Computed values

hexagonal CoWGe (P-62m), spins ferromagnetic; DFT-PBEsol (remark: doubtful: it includes the strain energy of another functional's geometry); E_f 0.00 eV/atom
hexagonal yttrium orthoaluminate (P6_3/mmc); DFT-PBE; E_f -3.26 eV/atom; vs measured: YAlO3 (perovskite, Pnma): formation enthalpy = -1813.4 kJ/mol (298 K)
tetragonal Sr5Ge3H (I4/mcm); DFT-PBE; E_f -0.56 eV/atom
trigonal ZrHf2Se3Te3 (P3m1); r2SCAN+rVV10 (remark: doubtful: it includes the strain energy of another functional's geometry); E_f -1.26 eV/atom
TaOs2Al (Fm-3m); MACE-MPA-0 (machine-learned potential); E_f -0.57 eV/atom
trigonal In4TeSeS2 (P3m1); DFT (LDA) (remark: doubtful: it includes the strain energy of another functional's geometry); E_f -0.48 eV/atom
monoclinic ordered SnS1.25Te0.75 (Cm); PET-OMat-S (machine-learned potential); E_f -0.24 eV/atom
orthorhombic Sn2CuAg5 (Pmm2); WC (remark: doubtful: it includes the strain energy of another functional's geometry); E_f 0.01 eV/atom
RuCu2 (Fm-3m); r2SCAN+rVV10 (remark: doubtful: it includes the strain energy of another functional's geometry); E_f 0.92 eV/atom
monoclinic GaInSc2O6 (Cm); SevenNet-0 (machine-learned potential); E_f -2.60 eV/atom
Ge2SnN4 (R3m); rev-vdW-DF2 (remark: doubtful: it includes the strain energy of another functional's geometry); E_f 0.03 eV/atom
In3Ga3P4As2 (Cm); DFT-PBEsol (remark: doubtful: it includes the strain energy of another functional's geometry); E_f -0.24 eV/atom
monoclinic WSnSe4 (P2/m); SCAN (remark: doubtful: it includes the strain energy of another functional's geometry); E_f -0.22 eV/atom
ZrS2 (Fm-3m); DFT-r2SCAN (remark: doubtful: it includes the strain energy of another functional's geometry); E_f -1.51 eV/atom; vs measured: ZrS2 (trigonal, P-3m1): formation enthalpy = -569 kJ/mol, or -1.97 eV/atom
orthorhombic Zn2MgTe3 (Imm2); DFT (LDA); E_f -0.53 eV/atom
magnesium oxide (MgO); DFT-PBEsol; E_f -2.82 eV/atom; vs measured: formation enthalpy = -601.6 kJ/mol